Within PET-OMAD-S (machine-learned potential), ordered Mg$_{0.5}$Zn$_{0.5}$F$_2$ (space group Cmmm) (-0.75% (001) biaxial strain) is found to have a strain energy E$_s$ of 0.671 meV per atom and an average in-plane stress (σ$_{xx}$ + σ$_{yy}$)/2 (tensile > 0) of -1.253 GPa.